Task: estimate the optB88-vdW//rev-vdW-DF2 result for the reaction CH3CH2OH* → CH3CH2O* + H* on Ru(0001) precovered with 2.5 acac per nm² (1.59 nm² cell, acac: acetylacetonate) (remark: the same calculation in rev-vdW-DF2 missed its lab check on clean surfaces' barriers; the barrier may be too high, as the path starts above the reactants' lowest state).
Answer: activation barrier relative to the adsorbed reactant 0.98 eV

Q: What does RPBE//rev-vdW-DF2 give for the reaction CH3CH(CH3)OH* → CH3C(CH3)OH* + H* on Rh(111) precovered with 3.0 PF3 per nm² (1.01 nm² cell)?
A: The activation barrier relative to the adsorbed reactant is 1.20 eV and the transition-state destabilization relative to the clean surface, both energies referenced to the gas (positive = less stable) is 0.13 eV.

Task: estimate the optB88-vdW//rev-vdW-DF2 result for the reaction Hf(N(CH3)2)2Cp(NH)* → Hf(HN(CH3)2)(N(CH3)2)CpN* on Hf/N-terminated HfN(100) (remark: the same calculation in rev-vdW-DF2 missed its lab check; the barrier may be far too high, as the path may not begin at the reactant's lowest pose; further bonds break past the saddle).
Answer: activation barrier relative to the adsorbed reactant 2.46 eV

Q: What does rev-vdW-DF2 give for the reaction Ti(N(CH3)2)3(Cp)* → Ti(N(CH3)2)3* + (Cp)* on Si-terminated C54-TiSi2(111) precovered with 13.2 H per nm² (A = 1.82 nm²) (remark: this method missed its lab check on clean surfaces' barriers; the surface itself rearranges; the layer rearranges into a lower form than its reference; counts from the reactant's rearranged layer; the top may be too high, as its layer is in a higher form than the reactant's; the search may have missed a lower arrangement of the layer; may include a further rebuilding of the surface)?
A: The activation barrier relative to the adsorbed reactant is 1.55 eV.

Task: estimate the rev-vdW-DF2 result for HCOOH* → HCO* + OH* on iridium(211) with a preadsorbed acac layer of 1.6 acac per nm² (1.82 nm² cell, acac: acetylacetonate) (remark: this method missed its lab check on clean surfaces' barriers; the layer rearranges into a lower form than its reference; the layer has a lower arrangement that the search missed; counts from the reactant's rearranged layer; the top may be too high, as its layer is in a higher form than the reactant's; the search may have missed a lower arrangement of the layer).
Answer: activation barrier relative to the adsorbed reactant 0.66 eV

Q: What does RPBE//rev-vdW-DF2 give for the reaction Ni(CH3CH(CH2)NCHCHNCH(CH3)CH3)(iPr-dad)* → Ni(iPr-dad)* + CH3CH(CH2)NCHCHNCH(CH3)CH3* on Al-terminated NiAl(100) (iPr-dad: 1,4-diisopropyl-1,4-diazabutadiene) (remark: the saddle has no imaginary mode on a rigid slab; DFT didn't follow the whole path)?
A: The activation barrier relative to the adsorbed reactant is 0.85 eV.

Q: What does r2SCAN+rVV10//rev-vdW-DF2 give for the RuAl(110) surface reaction AlH(N(CH₃)₂) → Al(N(CH₃)₂) + H (Al/Ru termination, all species adsorbed) (remark: the same calculation in rev-vdW-DF2 missed its lab check; the slab's lower magnetic state isn't used; the top lies below the separated reactants or products)?
A: The activation barrier relative to the adsorbed reactant is 0.07 eV.

Q: What does rev-vdW-DF2 give for the reaction HCOOH* → HCOO* + H* on Mo(110) precovered with 1.7 C6H6 per nm² (1.75 nm² cell) (remark: this method missed its lab check on clean surfaces' barriers)?
A: The activation barrier relative to the adsorbed reactant is 0.51 eV and the transition-state energy relative to the separately adsorbed products is 1.71 eV.